DFT results

RhSiTe in Pbca, orthorhombic, (0 0 1) surface plane by RPBE -> ΔE_ads(CO) at the RPBE level -0.91 eV
Y8Bi5Sn3Te24 in Cm, (001) surface by RPBE -> ΔE_ads(CO) at the RPBE level -0.01 eV
Pd5Bi2Te2 in P-6m2, hexagonal, (20-21) surface plane, slab: large by RPBE -> ΔE_ads(CO) at the RPBE level -1.04 eV
LaPdAsO in P4/nmm, (102) surface, slab: large by RPBE -> ΔE_ads(CO) at the RPBE level -0.36 eV
HfIr5Ga2 in I4/mmm, tetragonal, (0 0 1) surface plane by RPBE -> ΔE_ads(CO) at the RPBE level -0.68 eV
Rb3Cr7O12 in C2/m, (001) surface by RPBE -> ΔE_ads(CO) at the RPBE level -0.49 eV, ΔE_ads(H2O) at the RPBE level -0.88 eV, DFT-RPBE adsorption energy of CO relative to that of H2O 0.39 eV
LaThPd2As2O2 in P4mm, tetragonal, (1 0 2) surface plane, slab: large by RPBE -> ΔE_ads(CO) at the RPBE level -0.30 eV
CuTe in P-3m1, trigonal, (0001) surface plane by RPBE -> ΔE_ads(CO) at the RPBE level -0.02 eV, ΔE_ads(COOH) at the RPBE level 0.25 eV, DFT-RPBE adsorption energy of CO relative to that of COOH -0.27 eV
WNi5Cu3 in Pmm2, orthorhombic, (0 0 1) surface plane by RPBE -> ΔE_ads(CO) at the RPBE level -1.23 eV
Ag2Au8Al in C2/m by RPBE -> ΔE_ads(CO) at the RPBE level -0.13 eV, ΔE_ads(COOH) at the RPBE level 0.00 eV, DFT-RPBE adsorption energy of CO relative to that of COOH -0.14 eV